DFT results

La₂Sc₄Ge₃O₂ in I4/mmm by r²SCAN → electric field gradient Vzz at La 0.66 ×10²¹ V/m², lanthanum electric field gradient (EFG) asymmetry parameter 0.00, unsigned quadrupole coupling constant (QCC) of La 3.27 MHz, maximum lanthanum nuclear quadrupole resonance (NQR) frequency 0.700 MHz, electric field gradient Vzz at Sc -2.87 ×10²¹ V/m², scandium electric field gradient (EFG) asymmetry parameter 0.25
FeB in Cmcm by r²SCAN → optical absorption per unit volume of a small spherical particle in water between 400 and 700 nm 16 μm²/μm³, optical absorption per unit volume of a small spherical particle in water between 700 and 1350 nm 6.7 μm²/μm³
NiAuSi2 in P-3m1 by r²SCAN → Ni–Si nearest-neighbor distance 2.30 Å, Ni–Au nearest-neighbor distance 2.54 Å
Sc₆TeSe₃S₂ in C2/m by r²SCAN → Se 4p electron count per atom (filled states) 4.8, normalized first moment of the occupied Se 4p projected density of states about EF -4.93 eV, S 3p electron count per atom (filled states) 4.7, normalized first moment of the occupied S 3p projected density of states about EF -5.86 eV
Yb₄Rh₇As₆ in Im3̄m by r²SCAN → 450 nm reflectance 50 %, 550 nm reflectance 49 %, 633 nm reflectance 51 %, 650 nm reflectance 52 %
SrSn₃O₄ in P6̄2c by r²SCAN → average Bader volume per Sr atom 18.0 Å^3, average Bader volume per Sn atom 23.5 Å^3, average Bader volume per O atom 14.2 Å^3
Fr₂ErAgBr₆ in Fm3̄m by r2SCAN+rVV10 shifted to the HSE06 gap → photon energy hν at the 10 per micron onset of direct absorption 5.11 eV, coefficient of direct absorption for 589 nm light 0.00 per μm, theoretical maximum power conversion efficiency of a 0.5 μm thick solar cell from direct absorption 0.0 %
Y₂PtCu in Pmn2₁ by r²SCAN → interband imaginary permittivity ε″ at 0.5 eV 71, interband imaginary permittivity ε″ at 0.75 eV 55, interband imaginary permittivity ε″ at 1 eV 38, interband imaginary permittivity ε″ at 1.25 eV 28, interband imaginary permittivity ε″ at 1.5 eV 22, interband imaginary permittivity ε″ at 2 eV 11
Sr₉Co₂Mn₅O₂₁ in C2/c by r2SCAN+U → electron effective mass for density of states calculations 14 m_0, effective density of states for electrons at T = 300 K 1.3e+21 cm⁻³, CB1–CB2 separation within the CBM spin channel 0.00 eV, hole effective mass 40 m_0, density of states effective mass of holes 16 m_0, NV (300 K) 1.6e+21 cm⁻³
C14H7ClN4O5 in P-1 by r2SCAN+rVV10 → electric field gradient Vzz at Cl 37.1 ×10²¹ V/m², chlorine electric field gradient (EFG) asymmetry parameter 0.20, unsigned quadrupole coupling constant (QCC) of Cl 73.2 MHz, maximum chlorine nuclear quadrupole resonance (NQR) frequency 36.8 MHz
Laves phase CsBi₂ by r2SCAN+rVV10 → G 12.0 GPa, E 32.1 GPa, Poisson's ratio ν 0.34, ρ 8.05 g/cc, bulk modulus −V(∂P/∂V) 32.6 GPa, universal anisotropy index A^U 0.12
NaC₂O₃N₂H₃ in P2₁/m by r²SCAN → O–H nearest-neighbor distance 0.99 Å, C–H nearest-neighbor distance 1.08 Å, O–N nearest-neighbor distance 1.28 Å, C–N nearest-neighbor distance 1.30 Å, Na–O nearest-neighbor distance 2.38 Å